Within PBE0-D3(BJ)//ωB97X-D3(BJ), the gas-phase abstraction SiCl(CH3)3 + H → SiCl(CH2)(CH3)2 + H2 is found to have a ΔH_rxn at 298 K of -1.8 kJ/mol. the gas-phase reaction Ta(NtBu)(NEtMe)3 → Ta(NtBu)H(NEtMe)2 + MeN=CHMe was studied in r²SCAN-D4//PBE0-D3(BJ) (remark: not checked against measurements), where its enthalpy of reaction at 298 K equals 165.9 kJ/mol. the gas-phase reaction Zr(CH3O)(MeCp)2(CH3) → Zr(CH3O)(MeCp)(CH3) + MeCp was studied in PBE0-D3(BJ) (remark: not checked against measurements), where its enthalpy of reaction at 298 K equals 371.9 kJ/mol and its reaction entropy ΔS at T = 298 K and p = 1 bar equals 240 J/(mol K). the gas-phase reaction Al(CH3O)Cl2 → AlCl2 + CH3O was studied in r²SCAN+rVV10//PBE0-D3(BJ) (remark: not checked against measurements), where its enthalpy of reaction at 298 K equals 441.6 kJ/mol. Within r²SCAN-D4//PBE0-D3(BJ), the gas-phase reaction Zn(NMe2)2 + NH3 → Zn(NH2)(NMe2) + HNMe2 (remark: not checked against measurements) is found to have an enthalpy of reaction at 298 K of -6.1 kJ/mol. Within ωB97M(2)//PBE0-D3(BJ), the gas-phase reaction Sb(NEtMe)3 → Sb(NHMe)(NEtMe)2 + C2H4 (remark: not checked against measurements) is found to have an enthalpy of reaction at 298 K of 82.2 kJ/mol. the gas-phase reaction HN(CH3)2 → CH3NHCH2 + H was studied in optB88-vdW//PBE0-D3(BJ) (remark: not checked against measurements), where its enthalpy of reaction at 298 K equals 371.7 kJ/mol. the gas-phase reaction Mo(MeCp)(CO)(NO) + Si(OH)(NH2)3 → MoH(OSi(NH2)3)(MeCp)(CO)(NO) (second reactant: a molecular model of a silanol on nitride; surface modeled: silicon nitride) was studied in PBE0-D3(BJ)//ωB97X-D3(BJ) (remark: not checked against measurements), where its ΔH_rxn at 298 K equals -103.2 kJ/mol.